1. reaction Ru(C2H5)Cp(CO)2* + O* → Ru(C2H4)Cp(CO)2* + OH* on Ru(0001) precovered with 5.0 O per nm², 1.59 nm² cell: harmonic transition-state theory on optB88-vdW//rev-vdW-DF2 (remark: the same calculation in rev-vdW-DF2 missed its lab check on clean surfaces' barriers; may be too fast, as any rise to the separated fragments isn't counted) log10 of the forward rate coefficient in s⁻¹ per surface site at 200 °C, for unit coverages of the reactants -4.7, log10 of the forward rate coefficient in s⁻¹ per surface site at 300 °C, for unit coverages of the reactants -1.8, log10 of the forward rate coefficient in s⁻¹ per surface site at 400 °C, for unit coverages of the reactants 0.3
2. amorphous InGaZnO4 of low density (5.24 g/cm³), In atom (bonded to 6 O; to 5 O without the defect; 2.53 Å from the defect) at interstitial H (charge -1; as a hydroxyl; nearest metals In at 2.4 Å, In at 2.5 Å, Zn at 2.6 Å, Zn at 2.8 Å and Ga at 3.1 Å): r²SCAN (remark: not checked against measurements; a learned potential made the glass; metals trap two of the electrons, and in HSE06 such forms are almost never as stable as charge +1; includes a lasting rearrangement of the glass; without the cell's charged background, about 0.2 eV higher per unit of positive charge; with the core hole its sign may differ) In 1s XPS binding energy shift (initial-state approximation) referenced to the mean of all In sites in the defect-free film -0.13 eV, initial-state indium 1s core-electron binding energy minus that of the same atom without the defect -0.20 eV
3. m-ZrO2(-111) hydroxylated with 4.5 bridging OH nm⁻², Hf(NO3)4 adsorbed, 1.33 nm² cell: transition-state theory on ωB97M-V//r2SCAN+rVV10 (remark: not checked against measurements; includes a rearrangement of the surface; the adsorbed molecule has a nearly broken bond) kB T² d ln k_des/dT for molecular desorption at 250 °C 3.84 eV, decadic logarithm of the molecular desorption rate constant in s⁻¹ at 150 °C -25.9, decadic logarithm of the molecular desorption rate constant in s⁻¹ at 250 °C -17.1, decadic logarithm of the molecular desorption rate constant in s⁻¹ at 350 °C -11.2, decadic logarithm of the molecular desorption rate constant in s⁻¹ at 450 °C -6.9
4. bare Mo(110), surface Mo atom (bonded to H and 10 Mo, and to C and In of the adsorbate; 0.3 Å above the adsorbate-free surface's top heavy atom) beside the adsorbed product of the step InMe3 → InMe2* + Me*, coverage 0.89 per nm²: r2SCAN+rVV10 (remark: the product may have lower forms) interatomic distance between bonded Mo and H atoms 2.14 Å, shortest Mo–Mo bond 2.74 Å, Mo-Mo bond length (max) 3.25 Å, bond length between surface Mo and adsorbate C 2.23 Å, bond length between surface Mo and adsorbate In 3.15 Å
5. alpha-quartz SiO2 [P3221], interstitial B, charge +1, C1 symmetry, local vibrational mode: the 2nd highest of 3: RPBE at r2SCAN's lattice (remark: its lab check passed, but had no case like this; the structure may be metastable in r2SCAN) ω_harm 1292 1/cm
6. first transition state in the aqueous cleavage of the Si-O bond of Si(CH(CH3)2)(OH)2-OSiH3 (a cluster model of a low-k film or a silane's monolayer) by water, 3 further explicit waters, in pure water, associative path; at this point: Si-O forms and 2 H transfers: ωB97M-V/SMD//B3LYP-D4 Wiberg bond order (WBO) of the silicon–oxygen bond to the leaving group 0.55, IAO charge on the central Si atom 1.74 e, intrinsic atomic orbital (IAO) charge of the departing oxygen -1.04 e, Wiberg bond order of the Si–O bond being formed 0.48
7. pseudomorphic Ir/Ag(110), 1 monolayer: r2SCAN+rVV10 Φ 5.14 eV, shortest distance between the first layer and substrate Ag atoms 2.70 Å, Bader partial charge per atom in the first layer -0.20 e, top-layer spin magnetic moment per atom (Hirshfeld, absolute value) 1.22 μ_B, surface d-band center vs. EF, top layer -1.42 eV
8. a-Ta2O5 slab with 4.7 surface OH per nm², reaction O-H* + Ru(C6H6)(chd) → O-Ru(C6H6)(chd·H)* (Ru(C6H6)(chd) = (benzene)(1,3-cyclohexadiene)ruthenium), 1.27 nm² cell: r2SCAN+rVV10 (remark: this method missed its lab check on barriers; a lower path may exist; one patch of a glass that a learned potential made; the slab has a lower form) Ea from the adsorbed state 0.63 eV, ΔE‡ relative to the separated reactants -0.61 eV